| crystal | space group | case | functional | magnetic moment [μB/atom] |
|---|---|---|---|---|
| Fe$_2$Ni$_2$Pt | R$\bar{3}$m, #166 | - | DFT-LDA | 1.4 |
| SbVS4 | P3m1 | -1% biaxial strain in the (0001) plane | PBE+D3(BJ) | 0.2 |